formula	space group	system	method	remark	result
MoPt3	Pmmn	-	r2SCAN	-	lattice constant a 4.568 Å; lattice constant b 5.481 Å; lattice constant c 4.855 Å; density 18.61 g/cm³; mean distance to the nearest neighbour 2.730 Å; shortest distance from Pt to its first shell of neighbours 2.728 Å
ZrTiMnPd	P4mm	-	SevenNet-l3i5 (machine-learned potential)	-	volume 16.4 Å³ per atom
TiNiAl2	P4/mmm	-	r2SCAN	-	formation energy -0.59 eV per atom
stannite-type CuMn2InSe4	I-42m	-2.25% biaxial strain in the (001) plane	HSE06	-	volume 24.9 Å³ per atom
Sc4Al3GaO12	P-1	-	PBEsol	-	lowest optical phonon at the zone centre (negative if imaginary) 127.6 cm⁻¹; mean electronic relative permittivity 4.560; long-wavelength refractive index (mean over directions) 2.135
TlCd2BO3BrCl	R3	-	PBEsol	-	formation energy -1.43 eV per atom
MgLaNi2P2	P-3m1	-1% biaxial strain in the (11-20) plane	HSE06	without LO-TO splitting	highest zone-center phonon 335 cm⁻¹
Cu3ZnGa2	P4/mmm	-	HSE06	-	lowest optical phonon at the zone centre (negative if imaginary) 77.55 cm⁻¹